At the PBEsol ΔSCF on r2SCAN+rVV10 geometries level, a surface Ru atom (bonded to H and 9 Ru; level with the adsorbate-free surface's top heavy atom) beside reacted RuCpEt(CO)2 (split into C8H10ORu (on Ru) and CO (on Ru)) on bare Ru(0001) (coverage 0.99 per nm²) (remark: its lab check passed, but had no case like this; other products may be lower) shows a Ru 3d5/2 core-level binding energy (CLBE, Fermi-level reference, aligned to one measured peak) of 279.72 eV and a Ru 3d5/2 binding energy shift relative to the substrate peak of -0.27 eV.